DFT results

formula & space group & system & functional & remark & low-temperature effective formation energy at exact stoichiometry [eV] \\
\hline
NbSi2 & P6222 & Nb vacancy & PBEsol + dilute-defect thermodynamics & not checked against measurements & 2.48 \\
Cu2Al3 & #164 & native copper interstitial (Cu_{i}) & RPBE + dilute-defect thermodynamics & not checked against measurements; defects are too plentiful for the dilute model & 0.31 \\
Ni5Al3 & Cmmm & interstitial Ni, with the a axis shorter than b & RPBE + dilute-defect thermodynamics & not checked against measurements; a host atom left its site as it relaxed; may not be converged with the cell's size & 3.40 \\
NiAl & #221 & aluminum on the nickel site (Al_{Ni}) & RPBE + dilute-defect thermodynamics & not checked against measurements & 1.92 \\
Al5W & P6322 & Al vacancy, the 2d Al site & r2SCAN + dilute-defect thermodynamics & not checked against measurements & 1.95 \\
Al3Zr & #139 & zirconium vacancy defect (Vac_{Zr}), D023 structure & r2SCAN + dilute-defect thermodynamics & not checked against measurements & 1.61 \\
Al3Y & #194 & aluminum vacancy defect (Vac_{Al}) & r2SCAN + dilute-defect thermodynamics & not checked against measurements & 1.67 \\
LuSi & #63 & native silicon interstitial (Si_{i}) & PBEsol + dilute-defect thermodynamics & not checked against measurements & 3.16 \\